When Re on Zr's site in ZrSiO4 [I41/amd] is calculated with DD-RSH-CAM, the nearest-neighbor Re-O distance (charge state +3) is 1.91 angstrom, the Re off-site displacement, q = +3 is 0.00 angstrom, the nearest-neighbor Re-O distance (charge state +2) is 2.01 angstrom, the Re off-site displacement, q = +2 is 0.00 angstrom, the nearest-neighbor Re-O distance (charge state +1) is 1.99 angstrom and the Re off-site displacement, q = +1 is 0.19 angstrom.